First-principles data

crystal  space group  system  method  remark  defect formation energy at the valence band maximum (q = +4) [eV]  defect formation energy at the valence band maximum (q = +3) [eV]  defect formation energy at the valence band maximum (q = +2) [eV]  formation energy ΔE<sub>f</sub> with the Fermi level at the center of the bandgap [eV]
FeSi-type RuSi  P213  interstitial Cr, in the growth that favours it most, with chemical potentials relative to the elements of -0.02 eV for Cr  r2SCAN with HSE06 band edges  an unsure finite-size correction; a lower state may be missing; not checked against measurements  4.22  4.26  4.63  5.37